Calculated properties

According to DFT-r2SCAN, Zn4S2SeTe (space group R3m) has an E_f of -0.49 eV atom⁻¹.